Computed values

We ran LC-ωPBE-D3(BJ)/SMD//B3LYP-D4 with no outer waters on the aqueous conversion of [Fe(C10H13N2O8)(H2O)] (distorted octahedral, sextet, ligand bound by 2 amine N and 3 carboxyl O, protonated at carboxyl O) to [Fe(C10H13N2O8)(H2O)] (pentagonal bipyramidal, sextet, ligand bound by 2 amine N and 4 carboxyl O, protonated at carboxyl O) (ligand, in any protonation state: ethylenediaminetetraacetate) (remark: not checked against measurements) and found that its standard Gibbs energy change at 25 °C is -4.8 kJ mol⁻¹.
We ran ωB97M-V/C-PCM//B3LYP-D4 on the aqueous cleavage of the Ge-Si bond of Ge(SiH3)(OH)2-SiH3 (a cluster model of SiGe) by OH⁻ (2 further explicit waters, etchant at 1 mol/L, associative path) (remark: this method missed its lab check) and found that its reactant-complex free energy at 25 °C, referenced to the free reactants is -1.3 kJ mol⁻¹, its free energy of TS1 (Ge–O formation with H transfer) relative to the isolated reactants at 25 °C is 7.8 kJ mol⁻¹, its relative Gibbs energy of intermediate 1 (adduct, 25 °C, separated reactants = 0) is 4.2 kJ mol⁻¹, its free energy of the second transition state (Ge–Si bond breaking) relative to the isolated reactants at 25 °C is 42.0 kJ mol⁻¹, its ΔG of the second intermediate vs. separated reactants (bond broken, new group bound to the center, 25 °C) is 37.6 kJ mol⁻¹ and its ΔG(separated reactants → H-transfer TS3) at 25 °C is 49.5 kJ mol⁻¹.
We ran optB88-vdW on rev-vdW-DF2 geometries on an ordered monolayer of the thiol C18H38S (R-SH → RS* + H*, R = octadecyl, H* on a surface anion) on unpassivated (0001) face of hexagonal La2O3 (remark: this kind of calculation missed its lab check; at one density or more, includes a rearrangement of the surface) and found that its coverage Γ of lowest E per molecule (tested at 2.99, 3.74 and 4.99) is 3.74 molecules/nm².
When gaseous B(CH2CH3)3 is calculated with ωB97X-D3(BJ), the μ_tot is 0.02 D.
When Pd on C's site in C [Fd-3m] (charge -2, spin 1, about C3v symmetry, nucleus: C with 4 C at 1.54 to 1.56 Å, 2.97 Å from the atom with the most spin, mean of 3 alike) is calculated with PBEsol on HSE06 geometries, the ¹³C Fermi contact term a is 3.87 MHz, the dipolar part of the ¹³C hyperfine interaction, (A∥ − A_iso)/2 is -0.44 MHz and the spin-up minus spin-down electron count in the atom's Voronoi cell is 0.015 electrons.
We ran r2SCAN meta-GGA on In solute atom at a CSL interface of Mo(110) and Ru(0001) (occupying the Mo lattice site 1.2 Å from the boundary plane, 1.05 nm² of interface per impurity atom, 15:16 surface cell coincidence, in-plane misorientation 24.7°, Ru slab strained by 3% and 0.9%) (remark: not checked against measurements; an idealized interface, with no sites tried inside the Ru) and found that its energy change on moving the solute from a substitutional site in bulk Mo to the segregation site is -0.46 eV.
We ran PBE0-D4//rev-vdW-DF2 on solid Fe(C8H7)(C5H5) (C8H7 has SMILES CC#Cc1ccc[cH-]1) (molecular crystal in the P-1 structure, primitive cell of 4 formula units) (remark: the same calculation in rev-vdW-DF2 missed its lab check on differences between like compounds; melting and decomposition are ignored; this method overstates metal-organics' vapor pressures, on average over tenfold) and found that its log₁₀(P_sat/Pa) at 25 °C is 1.0, its log₁₀(P_sat/Pa) at 75 °C is 3.1, its log₁₀(P_sat/Pa) at 125 °C is 4.7 and its temperature for a sublimation pressure of 1 Torr is 323 K.
We ran optB88-vdW//rev-vdW-DF2 on *CHCHCHC + *O → *CCHCHC + *OH on Pt(111) (remark: the same calculation in rev-vdW-DF2 missed its lab check) and found that its E_a relative to separately adsorbed reactants is 1.53 eV.
We ran harmonic transition-state theory on optB88-vdW//rev-vdW-DF2 on the reaction ZrBr4* + H* -> ZrBr3* + HBr* on silicon-terminated ZrSi2(021) (axis order c < a < b) (remark: the same calculation in rev-vdW-DF2 missed its lab check on barriers; the path's real top is probably higher; only an estimate, as no saddle converged) and found that its log10 of the forward rate constant in s⁻¹ at 200 °C, per site at unit coverages is -8.3, its log10 of the forward rate constant in s⁻¹ at 300 °C, per site at unit coverages is -4.5, its log10 of the forward rate constant in s⁻¹ at 400 °C, per site at unit coverages is -1.7 and its log₁₀(k_−1/s⁻¹), reverse step, per site with θ = 1 for each reacting adsorbate, T = 300 °C is 5.4.
When amorphous InGaZnO4 containing one interstitial O2 molecule is calculated with HISS (remark: a learned potential made the glass; not checked against measurements; it may sooner change its charge at most sites; a lower hop is often missed; one hop doesn't show how mobile it is; the sites that gave a value needn't be typical), the σ(min. single-hop E_a) over void-adjacent sites (O2 migration, q = 0) is 0.77 eV.
We ran r2SCAN meta-GGA on Ga on Hf's site near the interface of amorphous HfO2 on amorphous InGa3Zn2O8 (0.5 Å into the amorphous HfO2 from interface 1, at a site bonded to 6 O) (remark: one site in one model; shallow levels aren't counted) and found that its charge state stable throughout the band gap of amorphous InGa3Zn2O8 is -1 e.
We ran rev-vdW-DF2 on Pd_Ta in Al3Ta(110) (Al-terminated, site depth 1.3 Å) (remark: this method missed its lab check on pure metals) and found that its substitutional energy of Pd at the Ta site (μ_Pd and μ_Ta from the pure solids) is 0.05 eV and its E_seg (vs. equivalent site 4.0 Å deep, negative when this site is preferred) is 0.06 eV.
When the gas-phase reaction Ga(SiH3)Cl2 → GaCl2 + SiH3 is calculated with a collision-limit estimate on ωB97M(2)//PBE0-D3(BJ) (remark: not checked against measurements), the common logarithm of an upper bound on the high-pressure-limit rate constant in s⁻¹ at 200 °C is -14.1, the common logarithm of an upper bound on the high-pressure-limit rate constant in s⁻¹ at 300 °C is -8.5 and the common logarithm of an upper bound on the high-pressure-limit rate constant in s⁻¹ at 400 °C is -4.5.
We ran r²SCAN+rVV10 on the etch step (*Si)3SiCl + Br2(g) → (*Si)2SiBrCl + *SiBr (Br2 breaking the Si-Si back bond) on Si(111):Cl with one Cl per top Si (1.15 nm² surface cell) (remark: not checked against measurements; a ligand bridges two atoms, which the equation doesn't show; other bonds change too) and found that its energy change from the separated reactants to the product is 2.75 eV.
We ran r2SCAN meta-GGA on a vacancy on Zn's site in zinc blende ZnTe (charge state -2) (remark: a lower structure may have been missed; this charge state may not be the stable one) and found that its distance from the vacancy site to its 4 nearest Te neighbors is 2.48 angstrom.
When an O atom (bonded to 4 Zn; 3.22 Å from the defect) at an O vacancy holding one H (charge -1; as H on metal; the missing O was bonded to 2 In and 2 Zn; nearest metals Zn at 2.1 Å, In at 2.2 Å, In at 2.3 Å, Zn at 2.8 Å and Zn at 3.0 Å) in amorphous In-Zn mixed oxide with a molar In-to-Zn ratio of 1:3 is calculated with r2SCAN meta-GGA (remark: such values missed their lab check; a learned potential made the glass; it may ionize in a larger cell; metals trap two of the electrons, and in HSE06 such forms are almost never as stable as charge +1), the ¹⁷O QCC (C_Q) is -1.40 MHz and the EFG tensor asymmetry is 0.60.
We ran LAK on r²SCAN geometries on manganese-doped SiGe (F-43m) with a dopant concentration of 7.3×10²⁰ atoms/cm³ (3.12% of the germanium replaced) (ordered alloy, periodic dopants in charge state q = 0, undoped lattice parameters from r2SCAN, w/o SOC) (remark: not checked against measurements; its carriers are neither clearly free nor bound) and found that its M_tot per dopant is 3 μ_B, its local magnetic moment of Mn is 3.57 μ_B and its magnetic moment on the atoms neighboring Mn is -0.35 μ_B.
We ran optB88-vdW//rev-vdW-DF2 on SiF3CH3(ads) → CH3(ads) + SiF3(ads) on mixed-terminated (Si/Ti) Ti5Si3(0001) (remark: the same calculation in rev-vdW-DF2 missed its lab check; the program warned about an electronic state) and found that its transition-state energy relative to the adsorbed reactant is 0.95 eV and its apparent activation barrier, referenced to the gas-phase reactant is -0.45 eV.
We ran BEEF-vdW on rescaled rev-vdW-DF2 geometries on a single palladium atom substituted into the niobium lattice 4.6 Å beneath the (110) face (remark: the same calculation in rev-vdW-DF2 missed its lab check on pure metals) and found that its substitutional energy of Pd at the Nb site (μ_Pd and μ_Nb from the pure solids) is -0.74 eV.
When a surface Hf atom (bonded to 4 O and 2 F, and to C of the adsorbate; 1.0 Å below the adsorbate-free surface's top heavy atom) beside intact adsorbed Ru(EtCp)2 on fluorinated monoclinic HfO2(001), with 7.6 bridging F per nm² (coverage 0.95 per nm²) is calculated with r²SCAN ΔSCF on r²SCAN+rVV10 geometries (remark: its lab check passed, but had no case like this; one of several forms of this termination; the surface is metastable, as it has a lower form; less sure, as electrons probably drifted into a level that the hole pulls down; less sure for a transition metal in a compound), the ΔE_B(Hf 4f7/2) relative to the substrate line is -0.01 eV and the final-state term of ΔE_B(Hf 4f7/2) relative to the substrate peak is 0.02 eV.
When wurtzite-type GaN with magnesium substituted on 16.7% and hafnium on 16.7% of the cation sites ((0001) film, ε_xx = ε_yy = -2%, single SQS cell (Ga32Mg8Hf8N48), lowest unconstrained switching pathway found, 48 f.u. switched) is calculated with DFT-LDA (remark: not checked against measurements), the activation barrier for ferroelectric switching is 87.8 meV per formula unit.
We ran r²SCAN+rVV10 on a free-standing HfO2 slab (parent phase: monoclinic P21/c, orientation: (-111), cation layers: 6) (bare, 1 Zr replacing Hf per 44 Å² cell, dopants in the outermost cation layer of the film) (remark: not checked against measurements) and found that its mean doping-induced bond-vector change in cation layer 1 from the dopant-side face is 0.02 angstrom, its mean doping-induced bond-vector change in cation layer 2 from the dopant-side face is 0.00 angstrom, its mean doping-induced bond-vector change in cation layer 3 from the dopant-side face is 0.00 angstrom, its mean doping-induced bond-vector change in cation layer 4 from the dopant-side face is 0.00 angstrom, its mean doping-induced bond-vector change in cation layer 5 from the dopant-side face is 0.00 angstrom and its mean doping-induced bond-vector change in cation layer 6 from the dopant-side face is 0.00 angstrom.
When CN on the Al/Cu-terminated (101) facet of the θ phase of CuAl2 is calculated with rev-vdW-DF2, the d_min(C–Cu), adsorbate C to surface Cu is 1.90 angstrom, the d_min(C–Al), adsorbate C to surface Al is 2.31 angstrom, the d_min(N–Al), adsorbate N to surface Al is 1.97 angstrom and the d(C–N) in the adsorbate is 1.19 angstrom.
We ran PBEsol ΔSCF on r²SCAN+rVV10 geometries on an F atom (bonded to C; one of 2 alike) of intact adsorbed CF3 on bare C54-TiSi2(001) (coverage 0.64 per nm²) (remark: not checked against measurements; the thin slab distorts; the surface is metastable, as it has a lower form) and found that its F 1s binding energy shift relative to F bonded to H in gas-phase HF (work function of the adsorbate-free surface added) is -2.49 eV.
When Ni2AuSn4 [No. 166] is calculated with RPBE (remark: not checked against measurements), the total Fermi surface area, summed over both spins is 23.4 Å⁻², the average Fermi velocity is 7.81 ×10⁵ m/s and the density of states at the Fermi level is 0.439 states/(eV atom).
When an O atom (neighbours Ga at 1.77 Å (which has 4 O), In at 2.01 Å (5 O)) in amorphous In-Ga mixed oxide with a molar In-to-Ga ratio of 1:2 (defect-free, melt-quenched sample 4, broadened by 1 eV, energy scale aligned to the experimental peak of ZnO) is calculated with LAK with a full core hole on r²SCAN geometries (remark: not checked against measurements; a learned potential made the glass), the O K-edge XAS peak cross-section (1st of 3 peaks) is 0.75 Mb, the oxygen K-edge photoabsorption cross section at peak 2 of 3 is 0.84 Mb and the O K-edge absorption cross section at the 3rd of 3 peaks is 0.47 Mb.
When the etch step HF(g) → F (on 1 Ru) + H (on 3 Ru) (HF breaking its H-F bond) on clean Ru(10-10) (0.92 nm² surface cell) is calculated with transition-state theory on r²SCAN+rVV10 (remark: not checked against measurements; r2SCAN+rVV10's magnetism here may be an artefact), the log10 of the first-order rate constant in s⁻¹ for reaction of the adsorbed reactant at 25 °C is 9.6, the log10 of the first-order rate constant in s⁻¹ for reaction of the adsorbed reactant at 250 °C is 10.7 and the log10 of the first-order rate constant in s⁻¹ for reaction of the adsorbed reactant at 600 °C is 11.3.
When N on O's site near the interface of amorphous Al2O3 on amorphous InGaZnO4 (2.7 Å into the amorphous InGaZnO4 from interface 2) is calculated with HISS (remark: one site in one model; the defect moves or rebonds away from this site; an unsure charge correction; the same calculation in HSE06 missed its lab check), the trap energy E_T − E_V for the +5/+4 transition, with respect to the a-InGaZnO4 valence band is 1.63 eV.
We ran r²SCAN+rVV10 on polar o-phase (Pca21) Hf0.5Zr0.5O2 containing uncompensated O vacancies at a site concentration of 1.56% ((111) layer under equibiaxial strain of +2%, one Hf16Zr16O63 special quasi-random cell, domain-wall-free switching through Pbcm with oxygen displaced across the cation layers) and found that its mean anion shift relative to the cation sublattice is 0.746 angstrom and its average effective charge carried by an anion during switching is -2.04 e.
When the decomposition of surface-bound HCOOH to surface-bound CHOH and O on Mo(321) with 9.0 coadsorbed CO per nm² (surface cell area 1.11 nm²) is calculated with harmonic transition-state theory on rev-vdW-DF2 (remark: this method missed its lab check on clean surfaces' barriers; the layer rearranges into a higher form than its reference, and a lower one may exist; the layer has a lower arrangement that the search missed; the barrier may be too high, as the path starts above the reactants' lowest state; the search may have missed a lower arrangement of the layer), the log₁₀(k_−1/s⁻¹), reverse step, per site with θ = 1 for each reacting adsorbate, T = 300 °C is 0.6.
When antipolar orthorhombic (Pbca) Hf0.5Zr0.5O2 with Sr on 6.25% of the cation sites and compensating vacancies on 3.12% of the O sites (clamped to the polar phase's (001) plane at -2% biaxial strain, in its own lowest orientation, one quasi-random Hf15Zr15Sr2O62 cell) is calculated with DFT (PBEsol) (remark: not checked against measurements), the calculated band gap (counting any defect levels) is 3.86 eV.
When o-ZrO2 (Pca2_1) anion-codoped with N (3.12% of the anion sites) and Cl (3.12% of the anion sites) (zero stress, Zr32O60N2Cl2 supercell, lowest-energy unconstrained polarization switching path found for 32 formula units) is calculated with HSE06 on r²SCAN+rVV10 geometries, the calculated band gap (at the transition state) is 4.86 eV.